anatase TiO2(001) hydroxylated to 4.7 terminal OH groups/nm², I atom (in HI2OTi; bonded to Ti; accepting an H bond from O; one of 2 alike) of the adsorbed product of the step O-TiI3* + H2O → O-TiI2(OH)* + HI (earlier: TiI4 binds at O-H and loses I as HI), coverage = 0.78/nm2 by r2SCAN ΔSCF on r2SCAN+rVV10 geometries (remark: its lab check passed, but had no case like this; the real surface's full reconstruction is left out; the product may have lower forms) → BE(I 3d5/2) relative to E_vac of the surface prior to adsorption (single-line experimental calibration) 624.54 eV